Computed values

compound	method	remark	result
P-3m1 La2O3(0001) on P-3m1 CaCd2As2(0001)	r2SCAN+rVV10	-	work of separation W_sep 0.55 J/m2; shortest film–substrate distance 2.43 Å; interface dipole Δ -0.65 eV
zinc (0001)/WSi-terminated pentatungsten trisilicide (110) interface	r2SCAN+rVV10	-	work of separation W_sep 2.85 J/m2; work of adhesion (capped at twice the metal surface energy) 1.15 J/m2; contact angle 0 degrees; equilibrium interface separation deq 2.00 Å
tantalum (110)/AlGaAs2 (100) [zincblende (110)]	r2SCAN+rVV10	this method failed a lab check: work of separation	work of separation W_sep 2.73 J/m2
CoAl(110) on TiSi(210) (FeB structure)	r2SCAN+rVV10	-	work of separation W_sep 3.19 J/m2; work of adhesion (capped at twice the metal surface energy) 3.19 J/m2; contact angle 79 degrees; equilibrium interface separation deq 1.81 Å
lanthanum (111)/calcium fluoride (111) interface	r2SCAN+rVV10	this method failed a lab check: a work of adhesion's change between two substrates	work of separation W_sep 0.67 J/m2; work of adhesion (capped at twice the metal surface energy) 0.67 J/m2; contact angle 102 degrees
cubic lanthanum (111)/scandium disilicate (110)	r2SCAN+rVV10	this method failed a lab check: work of separation	work of separation W_sep 1.33 J/m2
copper (110)/bismuth selenide (0001)	r2SCAN+rVV10	this method failed a lab check: work of separation	work of separation W_sep 1.14 J/m2
molybdenum (110)/scandium nitride (001) interface	r2SCAN+rVV10	this method failed its lab check	work of separation W_sep 2.23 J/m2; work of adhesion (capped at twice the metal surface energy) 2.23 J/m2; contact angle 110 degrees
Mn2Au (001)/AgScO2 (01-12)	r2SCAN+rVV10	this method failed a lab check: work of separation	work of separation W_sep 2.01 J/m2
magnesium (0001)/SrTiN2 (001)	r2SCAN+rVV10	this method failed a lab check: work of separation	work of separation W_sep 0.76 J/m2
NbPd3 (112)/SrCu2O2 (100)	r2SCAN+rVV10	this method failed a lab check: work of separation	work of separation W_sep 2.34 J/m2
copper (001)/platinum silicide (210) interface	r2SCAN+rVV10	-	work of separation W_sep 2.85 J/m2; work of adhesion (capped at twice the metal surface energy) 2.85 J/m2; contact angle 66 degrees; equilibrium interface separation deq 1.51 Å